Simulation summary

With PBEsol, we obtain for AlInN4Sc2 [R-3m] (+1% strain applied along the [0001] axis) a strain-induced change in total energy of 1.229 meV/atom and a σ (uniaxial, tension positive) of 3.845 GPa.
Calculations on ordered Mg0.2Zn0.8S [R3m] (-1.5% biaxial strain parallel to (0001)) with PBE yield a computed energy gap of 2.18 eV.
With PBEsol, we obtain for Pb3HfSn2O9 [Cmmm] a cell volume per atom of 13.7 Å3/atom.
Calculations on BaO6Pb2Sr [Imm2] with LDA yield a cell volume per atom of 15.2 Å3/atom.